With PBE, we obtain for As substituting for S (site 2 of 3) in Sn2S3Se [Imm2] (1 in 12) (remark: doubtful) a total spin moment ms of the cell of 0.333 Bohr magnetons and a largest atomic spin magnetic moment of 0.165 Bohr magnetons.

Calculations on Sb incorporated on the Pt sublattice in trigonal SnPtS₄ [P3̄m1] (1 in 4) with LDA (remark: doubtful) yield a total spin moment ms of the cell of 0.169 Bohr magnetons and a largest atomic spin magnetic moment of 0.017 Bohr magnetons.

Calculations on a neutral Si vacancy (site 5 of 5) in trigonal SnSi₅C₆ [P3m1] (36-atom cell) with vdW-DF (remark: doubtful: the moment doesn't fit the electron count, so bands are partly filled on this k-mesh) yield a total spin moment ms of the cell of 1.122 Bohr magnetons and a largest atomic spin magnetic moment of 0.430 Bohr magnetons.

With revPBE, we obtain for a neutral Si vacancy in sillimanite (Al₂SiO₅) (32-atom cell) a total spin moment ms of the cell of 4 Bohr magnetons and a largest atomic spin magnetic moment of 1.042 Bohr magnetons.

With PBE, we obtain for neutral interstitial Br in hexagonal K₃Cl₂Br [P6̄m2] (24-atom cell) (remark: doubtful) a total spin moment ms of the cell of 0.333 Bohr magnetons and a largest atomic spin magnetic moment of 0.104 Bohr magnetons.

Calculations on Pt incorporated on the Au sublattice (site 2 of 2) in monoclinic KAuCl₄ [P2₁/c] (1 in 4) with LAK yield a total spin moment ms of the cell of 1 Bohr magnetons and a largest atomic spin magnetic moment of 0.633 Bohr magnetons.

With LDA (VWN), we obtain for Hg incorporated on the Ga sublattice in β-GaS (25% Hg) (remark: doubtful) a total spin moment ms of the cell of 0.199 Bohr magnetons and a largest atomic spin magnetic moment of 0.112 Bohr magnetons.

Calculations on P incorporated on the S sublattice (site 1 of 5) in trigonal Zn₈S₅Se₃ [P3m1] (6.67% P) with PBEsol (remark: doubtful) yield a total spin moment ms of the cell of 0.162 Bohr magnetons and a largest atomic spin magnetic moment of 0.020 Bohr magnetons.

With mBJ, we obtain for F incorporated on the O sublattice in soda niter (NaNO₃) (16.7% F) a total spin moment ms of the cell of 1 Bohr magnetons and a largest atomic spin magnetic moment of 0.394 Bohr magnetons.

With PBEsol, we obtain for a neutral Zr vacancy in tetragonal ZrO₂ (24-atom cell) a total spin moment ms of the cell of 4 Bohr magnetons and a largest atomic spin magnetic moment of 0.405 Bohr magnetons.

Calculations on Te incorporated on the I sublattice (2-fold site) in orthorhombic TlAg₂I₃ [Cmcm] (1 in 12) with PBEsol yield a total spin moment ms of the cell of 1 Bohr magnetons and a largest atomic spin magnetic moment of 0.248 Bohr magnetons.

Calculations on a neutral Zn vacancy in tetragonal LiZnNbO₄ [P4₁22] (28-atom cell) with PBEsol yield a total spin moment ms of the cell of 1.996 Bohr magnetons and a largest atomic spin magnetic moment of 0.246 Bohr magnetons.

With r2SCAN, we obtain for a neutral Al vacancy in orthorhombic ScAlN₂ [Pna2₁] (32-atom cell) a total spin moment ms of the cell of 3 Bohr magnetons and a largest atomic spin magnetic moment of 0.512 Bohr magnetons.

Calculations on Mg incorporated on the Ga sublattice (site 2 of 4) in trigonal InGa₂N₃ [P3m1] (25% Mg) with LDA (remark: doubtful) yield a total spin moment ms of the cell of 0.049 Bohr magnetons and a largest atomic spin magnetic moment of 0.044 Bohr magnetons.

Calculations on neutral antisite Nb on the Li sublattice (site 1 of 2) in rhombohedral Li₂TaNbO₆ [R3] (40-atom cell) with PBE (remark: doubtful: the moment doesn't fit the electron count, so bands are partly filled on this k-mesh) yield a total spin moment ms of the cell of 1.851 Bohr magnetons and a largest atomic spin magnetic moment of 0.608 Bohr magnetons.

With r²SCAN+rVV10, we obtain for a neutral H interstitial in rhombohedral NaYbS₂ [R3̄m] (28-atom cell) (remark: 4f moments left out) a total spin moment ms of the cell of 1 Bohr magnetons and a largest atomic spin magnetic moment of 0.207 Bohr magnetons.

With r²SCAN+D3(BJ)-ATM, we obtain for neutral interstitial Al in monoclinic GaAlN₂ [Cm] (36-atom cell) a total spin moment ms of the cell of 1 Bohr magnetons and a largest atomic spin magnetic moment of 0.060 Bohr magnetons.

With r²SCAN+rVV10, we obtain for Cd incorporated on the Tl sublattice in tetragonal TlI [I4/mmm] (under +1% of biaxial strain in the (001) plane, 1 in 16) a total spin moment ms of the cell of 1 Bohr magnetons and a largest atomic spin magnetic moment of 0.445 Bohr magnetons.

Calculations on N incorporated on the O sublattice (6-fold site) in tetragonal Sr₂ZrSnO₆ [I4/m] (16.7% N) with r2SCAN yield a total spin moment ms of the cell of 1 Bohr magnetons.

Calculations on Bi substituting for Pb in rock-salt PbSe [Fm-3m] (12.5% Bi) with LAK (remark: doubtful) yield a total spin moment ms of the cell of 0.312 Bohr magnetons and a largest atomic spin magnetic moment of 0.167 Bohr magnetons.

With r2SCAN, we obtain for Cl incorporated on the O sublattice (site 1 of 2) in rhombohedral NaLiNb₂O₆ [R3] (1 in 24) a total spin moment ms of the cell of 1 Bohr magnetons and a largest atomic spin magnetic moment of 0.212 Bohr magnetons.

Calculations on neutral interstitial Sr in cubic Ba₃SrS₄ [Pm3̄m] (32-atom cell) with WC (remark: doubtful: the moment doesn't fit the electron count, so bands are partly filled on this k-mesh) yield a total spin moment ms of the cell of 1.216 Bohr magnetons and a largest atomic spin magnetic moment of 0.222 Bohr magnetons.

Calculations on a neutral Ge vacancy in GeSi2O6 [C2] (36-atom cell) with SCAN yield a total spin moment ms of the cell of 4 Bohr magnetons and a largest atomic spin magnetic moment of 0.774 Bohr magnetons.

With PBEsol, we obtain for N substituting for O in ThHf2O6 [P-31m] (16.7% N) a total spin moment ms of the cell of 1 Bohr magnetons and a largest atomic spin magnetic moment of 0.595 Bohr magnetons.

Calculations on Ga incorporated on the Pb sublattice in α-PbO (1 in 16) with rev-vdW-DF2 yield a total spin moment ms of the cell of 1 Bohr magnetons and a largest atomic spin magnetic moment of 0.222 Bohr magnetons.

With PBE, we obtain for N incorporated on the O sublattice (next to 1 W) in tetragonal WMoO₆ [P4mm] (4.17% N) a total spin moment ms of the cell of 1 Bohr magnetons and a largest atomic spin magnetic moment of 0.411 Bohr magnetons.

With r2SCAN, we obtain for Ga substituting for Mn in rutile MnF2 [P42/mnm] (1 in 8) a total spin moment ms of the cell of 4 Bohr magnetons and a largest atomic spin magnetic moment of 4.223 Bohr magnetons.

With PBE0, we obtain for Bi incorporated on the W sublattice in 2H-WSe₂ [P6₃/mmc] (1 in 8) (remark: doubtful) a total spin moment ms of the cell of 0.500 Bohr magnetons and a largest atomic spin magnetic moment of 0.157 Bohr magnetons.

With PBEsol, we obtain for neutral interstitial O in orthorhombic LiCr₃O₈ [Pnnm] (48-atom cell) (remark: not the ground state) a total spin moment ms of the cell of 12 Bohr magnetons and a largest atomic spin magnetic moment of 2.078 Bohr magnetons.

With PBE, we obtain for Cu substituting for Rh in RhCoAl2 [P4/mmm] (1 in 8) (remark: doubtful) a total spin moment ms of the cell of 0.991 Bohr magnetons.

Calculations on a neutral Li interstitial in HfTi2VO8 [P2/m] (24-atom cell) with r2SCAN yield a total spin moment ms of the cell of 3 Bohr magnetons and a largest atomic spin magnetic moment of 1.437 Bohr magnetons.

Calculations on Te incorporated on the As sublattice in AlAs (1 in 16) with PBEsol (remark: doubtful) yield a total spin moment ms of the cell of 0.180 Bohr magnetons and a largest atomic spin magnetic moment of 0.002 Bohr magnetons.